r²SCAN+rVV10 run on Ac7ZnGa3ThN12 [P-1] finished: shear modulus = 63 GPa, Young's modulus = 162 GPa
r2SCAN run on Li10Mg3Zn7N10 [Pmn2_1] finished: shear modulus = 93 GPa, Young's modulus = 221 GPa
the study of doping limits (r²SCAN+rVV10, against HSE06's band edges) run on KNbW6S14 [P-6] finished: p-type doping limit above the valence-band top = 1.35 eV, n-type doping limit below the conduction-band bottom = 0.71 eV, lower doping limit = 0.71 eV
r2SCAN run on Li6CuAl2 (10-10) surface [R-3m] finished: work function = 3.72 eV
vdW-DF3-opt2 run on CuNb8Si2S16F6 [P3m1] finished: formation energy = -1.56 eV per atom
OFR2 run on Mg3Pd4Sb [Im-3m] finished: volume = 16.0 Å³ per atom
r2SCAN run on SrAl2C2 [Amm2] finished: density = 3.63 g/cm³, energy above competing phases = 31 meV/atom, cohesive energy = 5.03 eV/atom
r2SCAN run on LiTb2Ni2 [P4/mbm] finished: bulk modulus = 65 GPa
r²SCAN+rVV10 run on BaTaN2 [P2_1/m] finished: density = 8.67 g/cm³, cohesive energy = 6.30 eV/atom, states at Fermi level = 0.302 per eV per atom
r2SCAN run on Zn23Cr7HfGeN32 [Cm] finished: density = 5.82 g/cm³, energy above competing phases = 30 meV/atom, cohesive energy = 3.77 eV/atom
r²SCAN+rVV10 run on Cu4Ga3AlTe8 [P-4m2] finished: density = 5.81 g/cm³, energy above competing phases = 8 meV/atom, cohesive energy = 3.40 eV/atom
r2SCAN run on Tm3Ru (021) surface [Pnma] finished: work function = 3.02 eV
r²SCANh run on Ag8Cu8AuAl15S32 [P-4] finished: density = 3.93 g/cm³
HSE06 run on MoZn3In8Sn4Sb15Se [Cm] finished: calculated least direct gap = 0.56 eV
r2SCAN run on Ag8WSb7Te16 [R-3m] finished: volume = 28.0 Å³ per atom
r2SCAN run on Mg2Ti3Fe2 [I4/mmm] finished: volume = 16.7 Å³ per atom
r2SCAN run on bixbyite In2O3 [Ia-3], neutral O vacancy finished: change of the net moment by a vacancy = 0.00 μB
r2SCAN run on Cs2AgVSe2S2 [Fdd2] finished: calculated band gap = 1.27 eV
r2SCAN run on PmNiSi2 [Cmcm] finished: density = 6.39 g/cm³, energy above competing phases = -32 meV/atom, states at Fermi level = 0.39 per eV per atom
HSE06 run on RbPt2RhSe6 [P-31m] finished: calculated least direct gap = 2.05 eV
r2SCAN run on KBa4Sr3Ir4Ta4O24 [P-43m], neutral O monovacancy finished: change of the net moment by a vacancy = 1.13 μB
HSE06 run on chalcopyrite ZnSiSb2 finished: volume = 27.6 Å³ per atom
PBEsol run on aluminium sulphide [Pbcn] finished: formation energy = -1.05 eV per atom [measured: Al2S3 (P61): formation enthalpy = -172.9 kcal/mol, or -1.5 eV/atom (298 K, combustion microbomb calorimetry)]
G₀W₀@r²SCAN run on UO2Cl2 [Pnma] finished: calculated band gap by G0W0 = 5.08 eV
r2SCAN run on PtSn4Te2 [P-3m1] finished: shear modulus = 10 GPa, Young's modulus = 29 GPa
r²SCANh run on CuMg24Cd6GaS32 [P-43m] finished: volume = 22.8 Å³ per atom
r2SCAN run on Ca3InAs3 [Pnma], (100) surface finished: adsorption energy of whole H2 in r2SCAN = -0.12 eV
HSE06 run on ordered Ge0.125Si0.875 [R-3m] finished: calculated band gap = 1.07 eV
r2SCAN run on CdIn2GeN4 (102) surface [I-42m] finished: surface energy = 1.62 J/m²
r2SCAN run on Bi5Ga2O12 [C2/m] finished: elongation of the equilibrium shape = 1.06, flatness of the equilibrium shape = 1.18, share of the equilibrium shape on its main form of face = 37 %, mean surface energy of the equilibrium shape = 0.49 J/m², formation energy of a 5 nm particle = -1.304 eV per atom, sphericity of the equilibrium shape = 0.90
r2SCAN run on TiAl2Ge [Pmma] finished: elongation of the equilibrium shape = 1.04, flatness of the equilibrium shape = 1.02, mean surface energy of the equilibrium shape = 1.01 J/m², formation energy of a 5 nm particle = -0.133 eV per atom, sphericity of the equilibrium shape = 0.91
r²SCAN+rVV10 run on Y4ScN4F2 [P-3m1] finished: shear modulus = 89 GPa, Young's modulus = 218 GPa